{"formula": "interstitial Si near the interface of Si4O5N2 on Si(001)", "case": "0.3 Å into the amorphous Si4O5N2 from interface 1, bonded to 1 N + 3 Si at charge +2, bonded to 1 O + 2 Si at charge -2", "xc": "HISS", "remark": "one site in one model; one charge is only metastable; includes a wider rearrangement of the stack; the defect moves or rebonds away from this site; the same calculation in HSE06 missed its lab check", "E_t − E_v (0/-2), Si [eV]": 2.50}
{"formula": "O vacancy near the interface in HfO2/SiO2/Si(110)", "case": "1.2 Å into the amorphous SiO2 from interface 1, the upper (110) face of Si against SiO2, at a site bonded to 2 Si", "xc": "HISS", "remark": "one site in one model; one charge is only metastable; the defect moves or rebonds away from this site; not converged with the cell's size; the same calculation in HSE06 missed its lab check", "E_t − E_v (+1/0), Si [eV]": -0.82}
{"formula": "O vacancy with added 2 H near the interface of SiO2 on Si(001) (model 2)", "case": "1.4 Å into the amorphous SiO2 from interface 1", "xc": "TASK", "remark": "one site in one model; a metastable level in HSE06; the passivant doesn't stay bonded at the defect; the same calculation in HSE06 missed its lab check", "E_t − E_v (+2/+1), Si [eV]": 0.14}
{"formula": "substitutional P on the Si site with added H near the HfO2/Si(001) interface", "case": "0.4 Å into the Si from interface 1, the upper (001) face of Si against HfO2", "xc": "HSE06 hybrid DFT", "remark": "one site in one model; includes a wider rearrangement of the stack; this method missed its lab check", "E_t − E_v (0/-2), Si [eV]": 0.72}
{"formula": "a Si vacancy with added 3 H near the interface of Si2N2O on Si(001)", "case": "3.5 Å into the Si from interface 1", "xc": "TASK", "remark": "one site in one model; one charge is only metastable; an unsure charge correction; the same calculation in HSE06 missed its lab check", "E_t − E_v (+3/+2), Si [eV]": -0.51}